DFT results

| compound | symmetry | method | result | measured |
|---|---|---|---|---|
| MgGa2O4 | Cmcm | HSE06+BSE | index of refraction at 589 nm (excitons included) 2.007 | MgGa2O4 (spinel, Fd-3m): refractive index = 1.88 (single crystal, at 600 nm, ellipsometry) |
| NiSi2 | Fm-3m | WC | D(E) averaged from about 0.2 eV below to about 0.2 eV above EF 0.297 states/eV per atom; avg. Fermi velocity vF 6.607 10⁵ m/s | - |